Simulation summary

Rh (Fm-3m), randomly placed interstitial O atoms, 12.0 per 100 lattice sites | DFT-PBEsol | typical nearest-neighbor distance d(O–O) 2.98 Å | typical shortest O–Rh distance for each O atom 1.93 Å | typical nearest-neighbor distance d(Rh–Rh) 2.56 Å
cubic ZnO (110) slab model (rock salt, Fm-3m, 16 cation layers, no substrate), before adsorption | r2SCAN+rVV10 (remark: not checked against measurements) | ⟨q_Bader⟩ of cations in cation layer 1 (surface layer = 1, average of both faces) 1.23 e | ⟨q_Bader⟩ of cations in cation layer 2 (surface layer = 1, average of both faces) 1.30 e | ⟨q_Bader⟩ of cations in cation layer 3 (surface layer = 1, average of both faces) 1.32 e | ⟨q_Bader⟩ of cations in cation layer 4 (surface layer = 1, average of both faces) 1.32 e | ⟨q_Bader⟩ of cations in cation layer 5 (surface layer = 1, average of both faces) 1.32 e | ⟨q_Bader⟩ of cations in cation layer 6 (surface layer = 1, average of both faces) 1.32 e